Task: estimate the r²SCAN result for boron substituted on a Si site at the CSL interface between C54-type TiSi₂(001) and bcc Ta(110) (substituting for Si 0.4 Å from the interface plane, one solute atom per 1.18 nm², matched at 6:15 surface cells, rotated by 10.7°, Ta strained by 1.6% and 0.2%, with a the shortest axis and c the longest) (remark: not checked against measurements; an idealized interface, with no sites tried inside the Ta; may depend strongly on the coverage).
Answer: E_seg vs. substitutional solute in bulk TiSi₂ (E_seg < 0: segregation favored) -1.11 eV

Task: estimate the RPBE result for C54 TiSi₂ with Mn substituted on Si sites at the (131) twin boundary (one solute atom per 0.73 nm², with a the shortest axis and c the longest) (remark: not checked against measurements).
Answer: minimum segregation energy over all sites, relative to a substitutional site in bulk TiSi₂ (negative if bound) -0.75 eV